Computed values

## monazite-type CaSeO4 (No. 14), at 300 K
DFT (r2SCAN) results
third-order anharmonic force in classically sampled thermal configurations as a percent of the harmonic force: 16
100 × τ_4ph⁻¹/τ_total⁻¹ for heat-carrying modes: 14
percentage of lattice thermal conductivity from wave-like tunnelling: 28

## Ag2InGaTe4 (No. 121)
r2SCAN + SOC results
remark: The undoped crystal's own electrons and holes change the coefficient by 10 μV/K or more up to 10¹⁸ per cm³ at 300 K, up to 10¹⁹ at 600 K and up to 10²⁰ at 900 K, and the second set's often at heavier doping and lower temperature too. Those values, of which some even have their sign reversed, hang on the gap, and on giving electrons and holes the same relaxation time. r2SCAN usually makes a gap too narrow. HSE06 gives these bands a gap of 0.43 eV
intrinsic Seebeck coefficient along the a axis at 300 K: -106 uV/K
intrinsic Seebeck coefficient along the a axis at 600 K: -115 uV/K
intrinsic Seebeck coefficient along the a axis at 900 K: -114 uV/K
undoped thermopower at 300 K with ∇T along c: -109 uV/K
undoped thermopower at 600 K with ∇T along c: -106 uV/K
undoped thermopower at 900 K with ∇T along c: -97 uV/K